First-principles data

| Crystal | Case | Theory | Remark | Result |
|---|---|---|---|---|
| Si(001) with an overlayer of SiO$_2$ (model 3) | Si atom (bonded to 2 O at 1.65 to 1.66 Å and 2 Si at 2.31 to 2.35 Å; 0.7 Å from the defect's centre; 0.9 Å into the Si from the interface) at a regular Si-Si bond with added F (charge -1; 0.4 Å into the Si from the interface) in a stack | HSE06 ΔSCF | atoms' shifts narrowly missed their lab check; one small model of the interface; the passivant doesn't stay bonded at the defect; the named bond stays whole, and another breaks; the frozen core made Si's shifts 12% too large in test molecules | core-level Si 2p binding-energy shift (relative to the same atom without the defect) -0.36 eV |
| amorphous SiO2 on amorphous InGaZnO4 (model 2) | Si atom (bonded to 3 O at 1.64 to 1.67 Å and 1 Si at 2.49 Å; 1.5 Å from the defect's centre; 5.5 Å into the amorphous SiO2 from the interface) at an O vacancy (charge 0; 4.4 Å into the amorphous SiO2 from the interface) in a stack | HSE06 ΔSCF | atoms' shifts narrowly missed their lab check; one small model of the interface; the frozen core made Si's shifts 12% too large in test molecules | core-level Si 2p binding-energy shift (relative to the same atom without the defect) -0.76 eV |
| Si$_3$N$_4$ on (001) silicon | Si atom (bonded to 4 Si at 2.37 to 2.50 Å; 2.4 Å from the defect's centre; 2.3 Å into the Si from the interface) at a Si vacancy with added 2 H (charge -1; spin moment 1 μB; 4.3 Å into the Si from the interface) in a stack | HSE06 ΔSCF | atoms' shifts narrowly missed their lab check; one small model of the interface; the mean of any spin-split line; the frozen core made Si's shifts 12% too large in test molecules | core-level Si 2p binding-energy shift (relative to the same atom without the defect) -0.34 eV |
| HfO$_2$/SiO$_2$ on a (001)-oriented silicon substrate | Si atom (bonded to 3 O at 1.62 to 1.67 Å and 1 Si at 2.39 Å; 1.3 Å from the defect's centre; 2.5 Å into the amorphous SiO2 from the Si/SiO2 interface at the channel's lower face) at an O vacancy (charge 0; 2.2 Å into the amorphous SiO2 from the Si/SiO2 interface at the channel's lower face) in a stack | PBEsol ΔSCF on HSE06 geometries | atoms' shifts narrowly missed their lab check; one small model of the interface; the frozen core made Si's shifts 12% too large in test molecules | core-level Si 2p binding-energy shift (relative to the same atom without the defect) -0.65 eV; initial-state part of the Si 2p shift (relative to the same atom without the defect) -0.24 eV; final-state (screening) part of the Si 2p shift (relative to the same atom without the defect) -0.41 eV |